Q: What does r2SCAN+rVV10 give for EuAgBi [P63/mmc]?
A: The ρ_calc is 9.35 g/cm3, the energy above the convex hull of competing phases is 16 meV/atom, the cohesive energy is 3.39 eV atom⁻¹ and the D(E_F) is 0.16 per eV per atom.

Task: estimate the r2SCAN+rVV10 result for Cd1 H6 I2 N2 [Imma, #74].
Answer: ρ_calc 3.83 g/cm3 and cohesive energy 3.06 eV atom⁻¹

Q: What does r²SCAN give for Eu1 F6 Si1 [R-3m, #166]?
A: The ρ_calc is 5.21 g/cm3, the energy above the convex hull of competing phases is -55 meV/atom and the cohesive energy is 5.26 eV atom⁻¹.

Q: What does r²SCAN give for Pd4 Se1 [P-42_1c, #114]?
A: The ρ_calc is 10.60 g/cm3, the energy above the convex hull of competing phases is -8 meV/atom, the cohesive energy is 3.96 eV atom⁻¹ and the D(E_F) is 0.45 per eV per atom.
Experiment gives Pd4 Se1 (P-421c) a density of 10.74 g/cm³ (pycnometry).